Computed values

AsPSe4 in C2/c was studied in r²SCAN+rVV10, where its electron effective mass equals 0.93 m_e.